DFT results

GeSi2O6 [C2, monoclinic]
functional: G0W0 from r2SCAN (with r2SCAN's spin-orbit coupling added)
smallest vertical gap minus band gap by single-shot GW including spin-orbit effects: 0.22 eV